TaVSi2P2 (P4mm); PBEsol+DMFT; largest lasting moment of a d shell in the paramagnet: 0.059 μB; largest instantaneous moment of a d shell: 1.784 μB; mass enhancement of the quasiparticles: 1.098